Computed values

Formula & Symmetry & Case & Method & Remark & Result \\
\hline
PdIrBa4 & C2/c, No. 15 & - & r²SCAN+rVV10 & - & E_above_hull 61 meV per atom; crystal binding energy relative to isolated atoms 3.76 eV atom⁻¹; density of states at the Fermi level 0.51 per eV per atom; unrenormalised electronic heat capacity coefficient 7.20 mJ/(mol K²); volumetric mass density 5.56 g/cm3 \\
Zn6Au2Sr & P4/mmm, No. 123 & - & r2SCAN & - & Au quadrupolar coupling constant C_Q (absolute value) 204 MHz; highest zero-field quadrupole resonance frequency of the Au nuclei 102 MHz \\
In4Pt2Ni & R-3m, No. 166 & - & r2SCAN & - & EFG V_zz (Pt) -19.0 ×10²¹ V/m²; η_Q(Pt) 0.00 \\
InHgCsF6 & Imma, No. 74 & - & r2SCAN & - & EFG V_zz (Hg) 22.9 ×10²¹ V/m²; η_Q(Hg) 0.51 \\
BaZn2P2O8 & P21/c, No. 14 & O vacancy, 4e (0.44, 0.65, 0.62) & HSE06 & further charges may be stable & transition level (0/2+) above E_v 2.46 eV; transition level (0/2+) below E_c 3.66 eV \\
CaNa2P4O12 & P4/nbm, No. 125 & hole carriers & r²SCAN + spin-orbit coupling & - & maximum power factor divided by relaxation time at 900 K 10 ×10¹⁰ W/(m K² s) \\
Co2PdPt & Cmmm & - & r²SCAN + spin-orbit coupling & - & orbital magnetic moment of palladium with spins along the b axis 0.023 μB; orbital magnetic moment of platinum with spins along the b axis 0.095 μB; μ_orb of Co (spins ∥ a) 0.089 μB; μ_orb of Pd (spins ∥ a) 0.031 μB; μ_orb of Pt (spins ∥ a) 0.082 μB \\
Pd9VTa2 & P4/mmm, No. 123 & - & r2SCAN & - & average Bader charge of Ta 1.60 e; average Bader charge of V 1.15 e; average Bader charge of Pd -0.48 e \\
copper(I) oxide & P21/m, No. 11 & - & HSE06 + spin-orbit coupling & - & intrinsic electrical conductivity in the most conductive direction divided by the relaxation time at 300 K 0.0018 ×10¹⁸ per Ω m s; intrinsic electrical conductivity in the most conductive direction divided by the relaxation time at 600 K 0.16 ×10¹⁸ per Ω m s; intrinsic electrical conductivity in the most conductive direction divided by the relaxation time at 900 K 0.87 ×10¹⁸ per Ω m s; relaxation-time-normalized conductivity at 300 K (undoped, second-highest principal value) 0.0015 ×10¹⁸ per Ω m s; relaxation-time-normalized conductivity at 600 K (undoped, second-highest principal value) 0.13 ×10¹⁸ per Ω m s; relaxation-time-normalized conductivity at 900 K (undoped, second-highest principal value) 0.72 ×10¹⁸ per Ω m s \\
Cr2AlBaO8 & P1, No. 1 & - & r²SCAN+U & - & heat of formation -2.40 eV atom⁻¹ \\
Lu2Ti4O11 & C2/c & Nb on Ti's site, site 8f at 0.03 0.48 0.4, in the growth that favours it most & r²SCAN with HSE06 band edges & - & E_form (E_F at midgap) -1.02 eV \\
Al2Co3Fe & P4/mmm, No. 123 & - & r²SCAN + spin-orbit coupling & - & magnetocrystalline anisotropy constant -0.13 MJ/m³; magnetocrystalline anisotropy (MCA) -0.019 meV per magnetic atom \\
V2Zn4O9 & P21, No. 4 & interstitial O & r²SCAN with HSE06 band edges & - & number of singly occupied orbitals in the +2 charge state 2 \\
2H-tungsten ditelluride & P63/mmc, No. 194 & N replacing Te & HSE06 & - & acceptor level (-/0) above E_v 0.62 eV; acceptor level (-/0) below E_c 0.62 eV \\
AgPtPd2Ba6 & R3, No. 146 & - & r2SCAN & - & EFG V_zz (Pt) -3.35 ×10²¹ V/m²; η_Q(Pt) 0.00 \\
HgCdF5 & C2/c & - & r2SCAN & - & EFG V_zz (Hg) -12.5 ×10²¹ V/m²; η_Q(Hg) 0.24; Hg quadrupolar coupling constant C_Q (absolute value) 117 MHz; highest zero-field quadrupole resonance frequency of the Hg nuclei 58.9 MHz \\